We ran PBE on Zr4Se3Te5 in Pm, #6 (keeping the Mo4Se3Te5 lattice) (remark: doubtful) and found that its density of states within about 0.4 eV of the Fermi level is 0.808 states/eV per atom.